First-principles data

At the DFT-PBEsol level, a neutral Al-on-In antisite (site 2 of 3) in In3GaAl2N6 (P3m1) (36-atom cell) shows a mean radial displacement of the defect's first coordination shell (positive outward) of -0.209 Å and a maximum host-atom displacement of 0.228 Å.

At the DFT (r2SCAN) level, ZnCd4S4Se (Cm) shows a mean interatomic distance between cadmium and its 4 nearest neighbouring atoms of 2.562 Å and a mean interatomic distance between zinc and its 4 nearest neighbouring atoms of 2.396 Å.

According to PET-OMat-S (machine-learned potential), TiSiC2 (P3m1) has an elastic stiffness c44 of 47.99 GPa, a polycrystalline Poisson's ratio ν (Hill average) of 0.303, a longitudinal sound speed in the polycrystalline material of 8.962 km s⁻¹, a polycrystalline transverse sound velocity of 4.764 km s⁻¹ and a Θ_D (elastic) of 694.9 K.

According to optB86b-vdW, CaBaS2 (R-3m) has a calculated energy band gap of 1.94 eV.

According to DFT-PBEsol, SnC (P63mc) has an a-axis lattice constant of 3.556 Å and a cell parameter along the c axis of 11.62 Å.

At the DFT-PBE level, Ti2CdPb (I4/mmm) shows an a-axis lattice constant of 8.633 Å and a cell parameter along the c axis of 8.509 Å.

At the SevenNet-0+D3(BJ) (machine-learned potential) level, a freestanding sheet of SnPtS2Se2 (C2/m) (1-layer) shows a cleaving energy of 0.43 J/m^2.

As measured, bulk AlP (zincblende, F-43m) has a smallest direct gap of 3.63 eV (at zone centre, extrapolated to 0 K). At the PBE0@PBE level, the wurtzite aluminum monophosphide (11-20) surface (P6_3mc) (slab thickness = 7.8 Å) shows a calculated direct band gap of 3.322 eV.

According to DFT-PBEsol, In2Ga3P2Sb3 (Imm2) has an enthalpy of mixing ΔH_mix from the Imm2 end members In5P2Sb3 and Ga5P2Sb3 of -6.216 meV/atom.

At the DFT-PBEsol level, the (11-20) surface of NaBiS2 (R-3m) (6.0 Å film) shows an E_surf of 0.70 J/m^2.

At the DFT-PBE level, a (11-20) thin film of zinc monoselenide (ZnSe) (~8 Å thick, outermost Se replaced by S) shows a conduction band minimum below the vacuum level of 3.89 eV.

At the r²SCAN+SOC level, the PtPdGeSi (010) surface (Pmc2_1) (slab thickness = 18.3 Å) shows a work function of 4.23 eV.

At the DFT-PBEsol level, the bcc elemental iron (110) surface (Im-3m) (slab thickness = 5.9 Å) shows an average nearest-neighbor distance of 2.412 Å, a slab thickness between the outermost nuclei of 3.976 Å and a separation of the closest pair of atoms of 2.412 Å.

At the DFT-PBEsol level, fcc lanthanum(III) hydride shows a formation energy per atom of -0.65 eV atom⁻¹.

At the hybrid DFT (HSE06) level, SrCaScVO6 (I-4) shows a calculated energy band gap of 2.85 eV.

In the lab, ZrO2 (tetragonal, P42/nmc) shows a mean surface energy of 0.9 J/m² (powder, nanostructure, surface enthalpy, nanocrystalline, area from XRD crystallite size, oxide melt solution calorimetry). According to vdW-DF-cx, a (100)-oriented surface of zirconium oxide (ZrO2) (P4_2/nmc) (slab thickness = 3.6 Å) (remark: doubtful: it includes the strain energy of another functional's geometry) has an E_surf of 1.15 J/m^2.